First-principles data

At the HSE06 ΔSCF on r²SCAN geometries level, Ge on Y's site next to N on O's site in cubic Y2O3 (Ia-3) (charge -2, on the Y site with 6 O at 2.28 Å, atom: Ge with 1 N at 1.86 Å and 2 O at 2.23 to 2.40 Å, part of the defect) (remark: such values missed their lab check) shows a Ge 2p BE shift referenced to the germanium-on-yttrium defect with charge +1 of -2.71 eV.